1. (001) monoclinic silver indium aluminum telluride AgInAl4Te8 surface (space group C2), terminated by half a layer of Te over Al, Te, Te and InAl, from the bulk band edges: HSE06 electron affinity 4.2 eV
2. monoclinic palladous sulfate (PdSO4) (space group C2/c), (001) slab, terminated by half a layer of Pd over O, from the bulk band edges: HSE06 electron affinity 5.2 eV
3. rhombohedral potassium hexafluoroarsenate(V) (KAsF6) (space group R-3m), (10-11) slab, terminated by half a layer of K over 2 F, from the bulk band edges: HSE06 electron affinity 1.3 eV
4. AgCuGa2O4 (space group P-6m2), (10-10) surface, ending in AgO2 over 2 Ga, from the bulk band edges: HSE06 electron affinity 4.0 eV
5. In2Si2O7 (space group C2/m), (001) surface, ending in half a plane of In over 2 O, from the bulk band edges: HSE06 electron affinity 4.2 eV
6. (10-1) monoclinic calcium lanthanum aluminum oxide CaLaAl3O7 surface (space group P21), terminated by O over CaAlO, from the bulk band edges: r2SCAN electron affinity 1.9 eV
7. (110) monoclinic ordered CuTe0.5S1.5 surface (space group Cc), terminated by Te over S and Cu, from the bulk band edges: HSE06 electron affinity 4.0 eV
8. (112) tetragonal AgCu2PS4 surface (space group I-42m), terminated by S over AgCu2P, from the bulk band edges: HSE06 electron affinity 4.0 eV